Computed values

1. rutile polymorph of TiO2, (001) film, -2% epitaxial strain, P42/mnm structure: r2SCAN+rVV10 (remark: not checked against measurements) fractional contribution of oxygen to the valence band edge 0.99, Ti character of the CBM 0.97
2. perovskite polymorph of CaZrO3, (001) film, -1% epitaxial strain, P21/m structure: r2SCAN+rVV10 (remark: not checked against measurements) fractional contribution of oxygen to the valence band edge 0.96, Zr character of the CBM 0.86, O character of the CBM 0.08, Ca character of the CBM 0.06
3. perovskite polymorph of LaAlO3, (111) film, -2% epitaxial strain, C2/m structure: r2SCAN+rVV10 (remark: not checked against measurements; its symmetry isn't settled) fractional contribution of oxygen to the valence band edge 0.95, La character of the CBM 0.88, O character of the CBM 0.12
4. perovskite-phase SrTiO3 with La occupying 1 of the Sr sites and Al occupying 1 of the Ti sites in 4 formula units, epitaxial (001) film at a biaxial strain of +1%, most stable of the arrangements tested, P1 structure: r2SCAN+rVV10 (remark: not checked against measurements; for one orientation of the dopants) fractional contribution of oxygen to the valence band edge 0.97, Ti character of the CBM 0.95
5. Al/Ta co-substituted rutile TiO2 (1 Al and 1 Ta per 8 f.u., each replacing one Ti), most stable candidate in the search, -2% biaxially strained (110) layer with monoclinic Cm symmetry: r2SCAN+rVV10 (remark: not checked against measurements; for one orientation of the dopants) fractional contribution of oxygen to the valence band edge 0.98, Ti character of the CBM 0.84, O character of the CBM 0.08, Ta character of the CBM 0.07
6. perovskite BaZrO3, (001) film at +2% biaxial strain, space group Fmmm: r2SCAN+rVV10 (remark: not checked against measurements) fractional contribution of oxygen to the valence band edge 0.99, Zr character of the CBM 0.89, Ba character of the CBM 0.07
7. perovskite CaTiO3 with 2 La for Ca and 2 Al for Ti in 8 formula units, one quasi-random cell, stress-free, space group P1: r2SCAN+rVV10 (remark: not checked against measurements) fractional contribution of oxygen to the valence band edge 0.96, Ti character of the CBM 0.92, O character of the CBM 0.05
8. anatase TiO2 with 1 B for Ti and 1 F for O in 8 formula units, lowest arrangement found, stress-free, space group P1: r2SCAN+rVV10 (remark: not checked against measurements) fractional contribution of oxygen to the valence band edge 0.95, fractional contribution of titanium to the valence band edge 0.05, Ti character of the CBM 0.97
9. anatase cell of 8 TiO2 units with 1 of its titanium atoms replaced by silicon, monoclinic Cm-phase film, (101) orientation, biaxial strain of +2%: r2SCAN+rVV10 (remark: not checked against measurements) fractional contribution of oxygen to the valence band edge 0.95, fractional contribution of titanium to the valence band edge 0.05, Ti character of the CBM 0.98
10. indium-doped TiO2 anatase (2 In in place of titanium and 1 vacant oxygen site in 24 formula units), most stable configuration found, fully relaxed cell, orthorhombic Pmm2: r2SCAN+rVV10 (remark: not checked against measurements) fractional contribution of oxygen to the valence band edge 0.96, Ti character of the CBM 0.97
11. (001) superlattice composed of the perovskites SrTiO3 and BaTiO3, 3 and 1 cation planes in turn, stress-free, space group Cm: r2SCAN+rVV10 (remark: not checked against measurements; its symmetry isn't settled) fractional contribution of oxygen to the valence band edge 0.99, Ti character of the CBM 0.93, O character of the CBM 0.05
12. perovskite-phase BaTiO3 with 2 aluminum substituted for titanium and 1 oxygen vacancy for every 8 formula units, energetically most favorable arrangement found, stress-free cell (P4mm): r2SCAN+rVV10 (remark: not checked against measurements) fractional contribution of oxygen to the valence band edge 0.99, Ti character of the CBM 0.92, O character of the CBM 0.07
13. 4-formula-unit SrTiO3 perovskite supercell with 1 Zr substituted for Ti, (001) epitaxial film at a biaxial misfit strain of +1%, P1 phase: r2SCAN+rVV10 (remark: not checked against measurements; for one orientation of the dopants) fractional contribution of oxygen to the valence band edge 0.97, Ti character of the CBM 0.87, O character of the CBM 0.10
14. perovskite GdScO3, (001) film at -2% biaxial strain, space group P21/m: r2SCAN+rVV10 (remark: not checked against measurements; 4f levels left out) fractional contribution of oxygen to the valence band edge 0.95, Sc character of the CBM 0.77, Gd character of the CBM 0.14, O character of the CBM 0.09
15. rutile TiO2 with 1 In for Ti and 1 Cl for O in 8 formula units, lowest arrangement found, stress-free, space group Cm: r2SCAN+rVV10 (remark: not checked against measurements) fractional contribution of oxygen to the valence band edge 0.93, fractional contribution of chlorine to the valence band edge 0.06, Ti character of the CBM 0.92, O character of the CBM 0.06
16. rutile-type TiO2 with 1 substitutional Mg on the Ti sublattice and 1 vacancy on the O sublattice per 8-formula-unit cell, lowest-energy config. found, stress = 0, SG Cm: r2SCAN+rVV10 (remark: not checked against measurements) fractional contribution of oxygen to the valence band edge 0.97, Ti character of the CBM 0.94, O character of the CBM 0.06
17. a (001) superlattice of rutile TiO2 and GeO2, 1 and 3 cation planes in turn, stress-free, space group Cmmm: r2SCAN+rVV10 (remark: not checked against measurements) fractional contribution of oxygen to the valence band edge 1, Ti character of the CBM 0.79, Ge character of the CBM 0.16, O character of the CBM 0.05
18. (001) superlattice composed of the perovskites SrTiO3 and SrHfO3, Pc phase at zero stress, repeating sequence of 1 and 1 cation layers: r2SCAN+rVV10 (remark: not checked against measurements; its symmetry isn't settled) fractional contribution of oxygen to the valence band edge 0.97, Ti character of the CBM 0.88, O character of the CBM 0.09
19. (101)-oriented TiO2/ZrO2 superlattice in the rutile structure, fully relaxed P21/c cell, repeat of 2 + 1 cation layers: r2SCAN+rVV10 (remark: not checked against measurements; the rutile cell can't hold a distortion that may lower it) fractional contribution of oxygen to the valence band edge 0.98, Ti character of the CBM 0.92, O character of the CBM 0.05
20. rutile TiO2 with 1 W for Ti and 2 N for O in 8 formula units, lowest arrangement found, stress-free, space group Cm: r2SCAN+rVV10 (remark: not checked against measurements) fractional contribution of oxygen to the valence band edge 0.76, fractional contribution of nitrogen to the valence band edge 0.15, fractional contribution of titanium to the valence band edge 0.05, Ti character of the CBM 0.87, W character of the CBM 0.08
21. 4-formula-unit SrTiO3 perovskite supercell with 1 Hf substituted for Ti, P1 symmetry, relaxed to zero stress: r2SCAN+rVV10 (remark: not checked against measurements; its symmetry isn't settled) fractional contribution of oxygen to the valence band edge 0.98, Ti character of the CBM 0.95
22. rock-salt phase of MgO, (001) film, +1% epitaxial strain, I4/mmm structure: r2SCAN+rVV10 (remark: not checked against measurements) fractional contribution of oxygen to the valence band edge 0.98, O character of the CBM 0.51, Mg character of the CBM 0.49
23. In/Ta co-substituted rutile TiO2 (2 In and 2 Ta per 8 f.u., each replacing one Ti), lowest arrangement found, stress-free, space group Ima2: r2SCAN+rVV10 (remark: not checked against measurements) fractional contribution of oxygen to the valence band edge 0.99, Ti character of the CBM 0.71, In character of the CBM 0.12, Ta character of the CBM 0.09, O character of the CBM 0.08
24. anatase TiO2 with 2 Al for Ti and 2 Cl for O in 8 formula units, lowest arrangement found, stress-free, space group P-1: r2SCAN+rVV10 (remark: not checked against measurements) fractional contribution of oxygen to the valence band edge 0.67, fractional contribution of chlorine to the valence band edge 0.30, Ti character of the CBM 0.97
25. Ruddlesden-Popper Sr4Ti3O10 with 1 Ti replaced by Hf per 2 formula units, C2/m, stress-free: r2SCAN+rVV10 (remark: not checked against measurements) fractional contribution of oxygen to the valence band edge 0.98, Ti character of the CBM 0.95
26. rutile TiO2 with 2 Al for Ti and 1 O vacancy in 16 formula units, lowest arrangement found, (101) film strained 50% of the way to the lattice of MoO2, space group P1: r2SCAN+rVV10 (remark: not checked against measurements; the rutile cell can't hold a distortion that may lower it; for one orientation of the dopants) fractional contribution of oxygen to the valence band edge 0.97, Ti character of the CBM 0.94, O character of the CBM 0.06
27. rocksalt MgO/BeO (110) superlattice, cation planes per layer: 5/1, stress: 0, space group: Pm: r2SCAN+rVV10 (remark: not checked against measurements) fractional contribution of oxygen to the valence band edge 0.98, O character of the CBM 0.51, Mg character of the CBM 0.37, Be character of the CBM 0.12
28. rutile-structured TiO2 with 2 indium substituted for titanium and 2 interstitially incorporated hydrogen per 8 formula units, lowest arrangement found, stress-free, space group Ima2: r2SCAN+rVV10 (remark: not checked against measurements) fractional contribution of oxygen to the valence band edge 0.98, Ti character of the CBM 0.79, In character of the CBM 0.13, O character of the CBM 0.08
29. rutile TiO2 with 1 Sr for Ti and 2 F for O in 16 formula units, lowest arrangement found, stress-free, space group P1: r2SCAN+rVV10 (remark: not checked against measurements; the rutile cell can't hold a distortion that may lower it) fractional contribution of oxygen to the valence band edge 0.97, Ti character of the CBM 0.97
30. SrTiO3 perovskite with 2 N on O sites and 1 oxygen vacancy per 8 f.u., most stable of the arrangements considered, mechanically free, symmetry Pm: r2SCAN+rVV10 (remark: not checked against measurements) fractional contribution of oxygen to the valence band edge 0.58, fractional contribution of nitrogen to the valence band edge 0.32, fractional contribution of titanium to the valence band edge 0.06, Ti character of the CBM 0.94
31. rutile TiO2 with 4 Sc_Ti and 2 V_O per 8-f.u. cell, most stable arrangement identified, P1 cell fully relaxed at 0 GPa: PBEsol (remark: not checked against measurements; the rutile cell is probably only metastable) fractional contribution of oxygen to the valence band edge 0.95, Ti character of the CBM 0.80, O character of the CBM 0.10, Sc character of the CBM 0.10
32. perovskite polymorph of CaTiO3, coherent (001) layer, biaxial misfit strain um = 0%, Pnma phase: r2SCAN+rVV10 (remark: not checked against measurements) fractional contribution of oxygen to the valence band edge 0.96, Ti character of the CBM 0.95